Calculated properties

rev-vdW-DF2 run on Ir(C2H4)2(acac) adsorbed on the Ir(100) surface, acac: acetylacetonate finished: C-H bond length within the adsorbate = 1.17 Å, longest Ir-O bond length within the adsorbate = 2.21 Å, longest C-O bond length within the adsorbate = 1.43 Å
rev-vdW-DF2 run on SiH3CH3 adsorbed on Si-terminated CoSi2(111) precovered with 2.7 Me-amd per nm², 1.49 nm² cell, Me-amd: N,N'-dimethylacetamidinate (remark: the layer rearranges into a lower form than its reference; the layer has a lower arrangement that the search missed) finished: C-H bond length within the adsorbate = 1.10 Å, C-Si bond length within the adsorbate = 1.88 Å, longest Si-H bond length within the adsorbate = 1.50 Å
rev-vdW-DF2 run on SiH3CH3 adsorbed on Si-terminated tetragonal MoSi2(112) precovered with 4.0 N(CH3)2 per nm², supercell area of 1.24 nm² finished: C-H bond length within the adsorbate = 1.10 Å, C-Si bond length within the adsorbate = 1.88 Å, longest Si-H bond length within the adsorbate = 1.50 Å
rev-vdW-DF2 run on adsorbed CH4 on the aluminum-terminated (110) surface of Al3Ti already bearing 8.6 CH3 per square nanometer, supercell area of 1.4 nm² (remark: the surface itself rearranges; the layer rearranges into a lower form than its reference; an adsorbed state may be short-lived; the layer has a lower arrangement that the search missed; the layer is metastable) finished: C-H bond length within the adsorbate = 1.10 Å